formula  case  theory  remark  activation energy E_a (reference: reactants adsorbed separately) [eV]
surface reaction Ta(CH3O)* + H* → Ta* + CH3OH* on the Al-terminated Al3Ta(110) surface  -  rev-vdW-DF2  this method missed its lab check; only an estimate, as no saddle converged  1.83
reaction Rh(cod)(Cp)* + O* → Rh(Cp)* + cyclo[CH(O)CH2CH2CHCHCH2CH2CH]* on Rh(111)  cod: 1,5-cyclooctadiene  rev-vdW-DF2  this method missed its lab check; the path may rise further; only an estimate, as no saddle converged  1.16
the reaction NH3* + O* → NH2* + OH* on Si-terminated NbSi2(10-12)  -  optB88-vdW//rev-vdW-DF2  the same calculation in rev-vdW-DF2 missed its lab check; the surface itself rearranges; the barrier may be too low, as DFT didn't follow the whole path  0.76
reaction CH3C(CH2)(CH3)NH2* + O* → CH3C(CH)(CH3)NH2* + OH* on the Ru(0001) surface  -  rev-vdW-DF2  this method missed its lab check  1.36
reaction Mo(EtCp)2* + H* → Mo(EtCp)* + EtCpH* on Mo(110)  EtCpH: 1-ethylcyclopentadiene  r²SCAN+rVV10//rev-vdW-DF2  the same calculation in rev-vdW-DF2 missed its lab check; the saddle is only one stage's, and another may be higher; DFT didn't follow the whole path  1.92
conversion of surface-bound cyclo[CH(O)CHCH2CHCHCH] to cyclo[CH(O)CHCHCHCHCH] by O adatoms, with OH* as co-product, on Ir(111)  -  RPBE//rev-vdW-DF2  -  1.62
the reaction H2O* + Cl* → HCl* + OH* on Al/Sc-terminated Al3Sc(111)  -  rev-vdW-DF2  this method missed its lab check  0.85
reaction Co(acac)* + O* → Co(CH3C(O)CHC(CH2)O)* + OH* on Co(0001)  acac: acetylacetonate  r²SCAN+rVV10//rev-vdW-DF2  the same calculation in rev-vdW-DF2 missed its lab check; the barrier may be too low, as DFT didn't follow the whole path  0.91